First-principles data

crystal	case	functional	DOS near EF (about ±0.2 eV) [states/eV per atom]
NiAl	(11-20) film, about 8 Å thick ({110} on the underlying cubic axes)	PBE	0.590